Computed values

rSCAN predicts that SnCdS2 (P4mm) has a theoretical bandgap energy of 0.0 eV.
PET-OMat-S (machine-learned potential) predicts that IrCo2NiAl4 (#123) has a formation enthalpy of -0.7 eV atom⁻¹.
mBJ gives PbZrO3 (#38) a theoretical bandgap energy of 3.7 eV.
PET-MAD-S 1.6 (machine-learned potential) predicts that MgCdZn2S4 (#6) (remark: without LO-TO splitting) has a maximum zone-center phonon frequency (no LO-TO splitting) of 360 cm⁻¹.